## TiN(100) (clean surface), surface Ti atom (bonded to 5 N, and to N of the adsorbate; 0.4 Å above the adsorbate-free surface's top heavy atom) beside intact adsorbed NH, adsorption density 0.86 nm⁻²
r2SCAN ΔSCF on r2SCAN+rVV10 geometries results
remark: its lab check passed, but had no case like this; a bond of the surface opens
Ti 2p3/2 core-level shift with respect to the substrate line: 0.37 eV
initial-state contribution to the Ti 2p3/2 core-level shift relative to the substrate peak: -0.45 eV
relaxation contribution to the Ti 2p3/2 chemical shift with respect to the substrate peak: 0.82 eV

## O-covered Mo(110) (0.50 ML, threefold sites, 2×1), C atom (in C12H10Co2O6; bonded to O, C and 2 Co) of reacted dicobalt hexacarbonyl tert-butylacetylene (rearranged), adsorption density 0.55 nm⁻²
PBEsol ΔSCF on r2SCAN+rVV10 geometries results
remark: its lab check passed, but had no case like this; other products may be lower
C 1s binding energy (referenced to the Fermi level, calibrated to one measured line): 285.48 eV

## the aqueous equilibrium [Te(HO2)(OH)3] + H2O2 ⇌ [Te(HO2)2(OH)2(H2O)], ligand, in any protonation state: peroxide
ωB97M-V/SMD//B3LYP-D4 with no outer waters results
remark: not checked against measurements, and ωB97M-V/SMD's mean absolute error on binding constants is 9.3 log units
log K at 25 °C: -2.1
standard Gibbs free energy change for the reaction at 25 °C: 12.2 kJ mol⁻¹

## wurtzite GaN with Ca on 12.5% of the cation sites and Ge on 12.5% of the cation sites, stress-free, one quasi-random Ga36Ca6Ge6N48 cell
r2SCAN+rVV10 results
remark: not checked against measurements
√(C_33^D/ρ): 7.53 km/s

## HfS2 under HfSSe (S-Hf-Se from the bottom), AbC CaB-stacked bilayer, sites labeled bottom to top, uppercase for anions and lowercase for cations, strained to the same lattice parameter
r2SCAN+rVV10 results
remark: not checked against measurements
relative energy with respect to AbC AbC stacking: 73.46 meV per unit cell
vdW gap d_vdW (atomic plane to atomic plane): 3.593 Å
electrostatic potential offset between vacuum plateaus (top minus bottom): -35.7 mV

## pristine Al(111), band of the antisymmetric N-C stretch of CH3 bonded to N (mixed with the rock of CH3 bonded to N; the lower in wavenumber of 2 such; one mode per cell) at the reacting site after the step SiMe3* → SiMe2* + Me* (earlier: SiMe3(NMe2) dissociates at its bond to NMe2), 1.1 nm² supercell
r2SCAN+rVV10 results
remark: not checked against measurements; the product may have lower forms
out-of-plane IR intensity per cell: 0.0 km/mol

## amorphous InGaZnO_x (In/Ga/Zn molar ratio 1/1/4), O atom (bonded to 1 In and 3 Zn; 3.97 Å from the defect) at an O vacancy with one H 3.8 Å away (charge -1; as H on metal; the missing O was bonded to 1 In, 1 Ga and 2 Zn; the metals nearest to the vacant site are Zn at 1.6 Å, In at 1.6 Å, Zn at 2.1 Å, Zn at 2.4 Å and Ga at 2.9 Å)
LAK on r2SCAN geometries results
remark: such values missed their lab check; a learned potential made the glass; it may ionize in a larger cell; metals trap two of the electrons, and in HSE06 such forms are almost never as stable as charge +1
¹⁷O C_Q: 1.77 MHz

## initially unpassivated niobium (110) surface with nitrogen adsorbed to an areal density of 13.0 atoms/nm², reaction 1/2 N2(g) → N(surface), surface unit cell of 0.92 nm²
r2SCAN+rVV10 results
remark: this method missed its lab check; a rebuilt layer, which a real surface needn't reach
integral reaction energy at this coverage, averaged from zero coverage: -2.88 eV
average reaction energy from 9.8 per nm² to this coverage: -2.80 eV

## Al4Sb3As (P-43m), interstitial Ar, an ordered alloy, with the pure elements as reservoirs
DFT-HSE06 results
remark: a lower state may be missing; not checked against measurements
energy of defect formation with the Fermi level at the gap centre: 3.47 eV
favored charge state for the Fermi level at the gap center: 0.00 e
formation energy in the 0 charge state with the Fermi level at the valence band maximum: 3.47 eV

## CO* → C* + O* at the Co/Si-terminated CoSi(100) surface covered beforehand by 3.4 CO per square nanometre, 1.17 nm² surface supercell
harmonic transition-state theory on optB88-vdW//rev-vdW-DF2 results
remark: the same calculation in rev-vdW-DF2 missed its lab check on clean surfaces' barriers; the surface itself rearranges
log10 of the reverse rate coefficient in s⁻¹ per surface site at 300 °C, for unit coverages of the reacting species: 0.9

## gaseous MeSO3H, name: methanesulfonic acid
binary-encounter-Bethe (BEB) theory on G0W0 levels//ωB97X-D3(BJ) results
remark: not checked against measurements
⟨σ_ion v⟩ for Maxwellian electrons at kT_e = 2 eV: 8.2e-17 m³/s
⟨σ_ion v⟩ for Maxwellian electrons at kT_e = 3 eV: 9.7e-16 m³/s
⟨σ_ion v⟩ for Maxwellian electrons at kT_e = 5 eV: 8.5e-15 m³/s
⟨σ_ion v⟩ for Maxwellian electrons at kT_e = 10 eV: 5.5e-14 m³/s

## bare (110)-oriented RuO2 surface, ordered monolayer of the sulfonic acid C8H18O3S (R-SO3H → RSO3* + H*, R = octyl, H* on a surface anion), packing density 2.55 molecules/nm², 1 per supercell
r2SCAN+rVV10 on rev-vdW-DF2 geometries results
remark: this kind of calculation missed its lab check; r2SCAN+rVV10's magnetism here may be an artefact; such changes were mostly too negative; without spin, though the layer may be magnetic
work function shift ΔΦ on coating: -0.99 eV

## AlH3(N(CH3)3)* → AlH3* + N(CH3)3* on Al/Ru-terminated RuAl(110)
harmonic transition-state theory on r2SCAN+rVV10//rev-vdW-DF2 results
remark: the same calculation in rev-vdW-DF2 missed its lab check on barriers; it probably has a faster way to split; the slab's lower magnetic state isn't used
decadic logarithm of the forward rate coefficient in s⁻¹ at 200 °C: 6.6
decadic logarithm of the forward rate coefficient in s⁻¹ at 300 °C: 7.9
decadic logarithm of the forward rate coefficient in s⁻¹ at 400 °C: 8.8
log10 of the reverse rate coefficient in s⁻¹ per surface site at 300 °C, for unit coverages of the reacting species: 8.3
log10 of the reactive sticking coefficient at 300 °C: 0.0

## amorphous In-Ga-Zn oxide (In:Ga:Zn = 3:2:1), O atom (bonded to 1 In and 2 Ga at 1.86 to 2.15 Å), defect-free, quenched sample 8
LAK on r2SCAN geometries results
remark: such values missed their lab check; a learned potential made the glass
¹⁷O C_Q: 5.61 MHz

## amorphous In-Ga-Zn oxide (In:Ga:Zn = 10:1:1), In atom (with a share of the trapped electrons; neighbours O at 2.13, 2.19, 2.30, 2.35 and 2.58 Å; nearest metal In at 3.20 Å; 2.01 Å from the defect) at an O vacancy (charge 0; the missing O was bonded to 4 In; nearest metals In at 1.8 Å, In at 2.0 Å, In at 2.4 Å, In at 2.7 Å and In at 3.9 Å)
LAK on r2SCAN geometries results
remark: such values missed their lab check, which had only other elements; a learned potential made the glass
¹¹⁵In nuclear quadrupole coupling constant (C_Q): 143 MHz
quadrupolar asymmetry parameter η_Q: 0.34

## one fluorine atom introduced into the amorphous Ru72B28 structure, single cell, most stable site, neighbours Ru 2.16, 2.23, 2.31, 2.37, 2.58 Å, no ZPE
PBEsol on rescaled r2SCAN geometries results
remark: not checked against measurements; a most stable site has a host atom moved to another place, and a lower one may have been missed; a learned potential made the glass
solution energy per atom at the most stable site relative to F2 gas: 0.08 eV

## cubic diamond (C), Mo substitutional, charge 0, spin 1, about Td symmetry, nucleus: Mo with 12 C at 1.86 to 2.59 Å, part of the defect and with the most spin
PBEsol on HSE06 geometries results
remark: not checked against measurements
molybdenum-95 NQCC: 0.00 MHz

## cleavage of the Sn–O bond by H3PO4 in water for the Sn(OH)-OSnOH cluster model of SnO, 3 additional explicit water molecules, 1 M etchant, pathway in which the metal first binds the incoming group
ωB97M-V/C-PCM//B3LYP-D4 results
remark: this method missed its lab check; includes the metal's uptake of water; the metal may hold too few waters; forms with a further bridge, which can be much lower, were left out
Gibbs free energy of the reactant complex relative to the separated reactants at 25 °C: -99.0 kJ mol⁻¹
free energy of the Sn–O bond-forming transition state TS1 relative to the isolated reactants at 25 °C: -103.3 kJ mol⁻¹
Gibbs free energy of the intermediate (bond intact, new non-water ligand on the metal) relative to the separated reactants at 25 °C: -122.8 kJ mol⁻¹
relative Gibbs energy of the post-reaction complex (25 °C, separated reactants as zero): -115.2 kJ mol⁻¹

## HfO2 (#29), complex of Al at the Hf position and Al at the Hf position, charge -1, spin 1/2, about C1 symmetry, nucleus: Hf with 7 O at 2.05 to 2.33 Å, 3.48 Å from the atom with the most spin
PBEsol on HSE06 geometries results
remark: this charge is never the stable one; the electron may be partly the host's own
site spin magnetisation (Voronoi-cell integration): 0.000 electrons

## reaction Co(iPr-dad)2* → Co(CH3CH(CH3)NCHCNCH(CH3)CH3)(iPr-dad)* + H* on Si-terminated CoSi2(111) precovered with 4.0 I per nm², 1.49 nm² cell, iPr-dad: 1,4-diisopropyl-1,4-diazabutadiene
harmonic transition-state theory on r2SCAN+rVV10//rev-vdW-DF2 results
remark: the same calculation in rev-vdW-DF2 missed its lab check on clean surfaces' barriers; may be too fast, as any rise to the separated fragments isn't counted
decadic logarithm of the forward rate coefficient in s⁻¹ at 200 °C: 7.7
decadic logarithm of the forward rate coefficient in s⁻¹ at 300 °C: 8.6
decadic logarithm of the forward rate coefficient in s⁻¹ at 400 °C: 9.3
log10(reaction probability per collision from the gas) at 300 °C, site blocking by the layer ignored: -5.4

## near-interface In_Hf in an a-HfO2/a-In2O3 stack, 6-coordinated site (all O) in amorphous HfO2, 2.2 Å away from interface 1
DFT-HSE06 results
remark: one site in one model; involves a charge at which the stack's own anions bond to each other; this method missed its lab check
effective correlation energy U (negative for negative-U behavior), charge state 0: -0.82 eV

## amorphous InGaZnO4, O atom (bonded to 2 In, 1 Ga and 1 Zn; to 1 In and 2 Ga without the defect; 2.39 Å from the defect) at an O vacancy with one H 2.3 Å away (charge -1; as H on metal; the missing O was bonded to 1 In and 2 Ga; the metals nearest to the vacant site are Ga at 1.5 Å, Zn at 1.6 Å, Zn at 2.3 Å, Ga at 2.5 Å and Ga at 3.0 Å)
LAK on r2SCAN geometries results
remark: such values missed their lab check; a learned potential made the glass; metals trap two of the electrons, and in HSE06 such forms are almost never as stable as charge +1
¹⁷O C_Q: -3.41 MHz

## elementary step HCOOH* → HCO* + OH* on Ir(111) at an Cl precoverage of 7.8 nm⁻², 1.03 nm² surface supercell
harmonic transition-state theory on optB88-vdW//rev-vdW-DF2 results
remark: the same calculation in rev-vdW-DF2 missed its lab check on clean surfaces' barriers; the layer rearranges into a higher form than its reference, and a lower one may exist; the search may have missed a lower arrangement of the layer
decadic logarithm of the forward rate coefficient in s⁻¹ at 200 °C: -0.7
decadic logarithm of the forward rate coefficient in s⁻¹ at 300 °C: 1.2
decadic logarithm of the forward rate coefficient in s⁻¹ at 400 °C: 2.5
log10 of the reverse rate coefficient in s⁻¹ per surface site at 300 °C, for unit coverages of the reacting species: 7.5
log10(reaction probability per collision from the gas) at 300 °C, site blocking by the layer ignored: -11.5

## Ge–N bond breaking by OH⁻(aq) in the GeF3-NH2 cluster model of an oxidized Ge nitride surface, 1 M etchant, 3 more waters treated explicitly, associative channel
DLPNO-CCSD(T)/CBS//B3LYP-D4 plus ωB97M-V/SMD solvation results
remark: this method missed its lab check; the change with temperature is unreliable
log10 of the reaction rate per bond in 1/s from the Eyring equation at 80 °C with 1 M etchant: 5.6

## Mo3Si (#223), Cr3Si-type, (001)[110] shear, other stress components relaxed
RPBE results
shear force per unit deformed area at 21% shear strain: 18.4 GPa
shear force per unit deformed area at 24.5% shear strain: 19.7 GPa
shear force per unit deformed area at 28% shear strain: 20.2 GPa
shear force per unit deformed area at 31.5% shear strain: 19.5 GPa

## In-Zn-O in the amorphous phase (In:Zn at. ratio 1:2), O atom (bonded to 3 In and 1 Zn; 2.43 Å from the defect) at an O vacancy with one H 2.9 Å away (charge -1; as H on metal; the missing O was bonded to 1 In and 3 Zn; the metals nearest to the vacant site are Zn at 1.5 Å, Zn at 1.6 Å, Zn at 1.9 Å, In at 2.7 Å and In at 2.9 Å)
LAK on r2SCAN geometries results
remark: such values missed their lab check; a learned potential made the glass; metals trap two of the electrons, and in HSE06 such forms are almost never as stable as charge +1; the sign means little, as η is near 1
¹⁷O C_Q: -1.46 MHz

## complex of a Ga vacancy and added H near the a-HfO2/a-InGaZnO4 heterointerface, in the amorphous InGaZnO4, 1.0 Å away from interface 1
DFT-HSE06 results
remark: one site in one model; a metastable level; includes a wider rearrangement of the stack; an unsure charge correction; a broken-symmetry spin state; this method missed its lab check
(+4/+3) charge transition level above the VBM of amorphous InGaZnO4: 1.35 eV

## amorphous InGaZnO_x (In/Ga/Zn molar ratio 2/1/2), O atom (bonded to 2 In and 1 Zn; 3.06 Å from the defect) at an O vacancy (charge +2; the missing O was bonded to 2 In, 1 Ga and 1 Zn; nearest metals Ga at 1.6 Å, Zn at 1.9 Å, In at 2.5 Å, In at 2.7 Å and In at 3.3 Å)
LAK on r2SCAN geometries results
remark: such values missed their lab check; a learned potential made the glass; includes a lasting rearrangement of the glass
¹⁷O C_Q: 4.81 MHz

## amorphous Ga-Zn oxide (Ga:Zn = 1:5), O atom (bonded to 4 Zn; 3.42 Å from the defect) at interstitial H (charge +1; as a hydroxyl; nearest metals Zn at 2.3 Å, Zn at 2.4 Å, Zn at 2.4 Å, Ga at 2.6 Å and Zn at 3.1 Å)
LAK on r2SCAN geometries results
remark: such values missed their lab check; a learned potential made the glass; includes a lasting rearrangement of the glass
¹⁷O C_Q: -1.74 MHz

## cubic Y2O3 (Ia-3), Ti on Y's site, charge 0, spin 1/2, on the Y site with 6 O at a mean 2.28 Å, about S6 symmetry, nucleus: Ti with 6 O at 2.14 to 2.16 Å, part of the defect and with the most spin
DFT-HSE06 results
remark: not checked against measurements
e²qQ/h of ⁴⁷Ti: -29.5 MHz
electric field gradient asymmetry parameter: 0.00

## chlorinated α-Al2O3(0001), with 5.1 terminal Cl and 5.1 bridging OH per nm², reaction O-H* + ZrCp(NMe2)3 → O-Zr(C5H5)(NMe2)2* + HNMe2 (first ligand exchange), 1.37 nm² cell
transition-state theory on r2SCAN+rVV10 results
remark: this method missed its lab check on barriers; a higher saddle may lie on the way; a lower path may exist; the saddle covers only a later part of the step
log10 of the rate constant in s⁻¹ from an intermediate at 100 °C: -47.8
log10 of the rate constant in s⁻¹ from an intermediate at 200 °C: -34.9
log10 of the rate constant in s⁻¹ from an intermediate at 300 °C: -26.6
log10 of the rate constant in s⁻¹ from an intermediate at 400 °C: -20.7

## P-for-Si substitution in the near-interface region of SiO2 on polar-oriented 4H-SiC, 1.4 Å deep in 4H-SiC from interface 2, SiO2 on the (000-1) C face, 4-fold C-coordinated site
TASK results
remark: one site in one model; shallow levels aren't counted
stable charge state across the 4H-SiC band gap: 1 e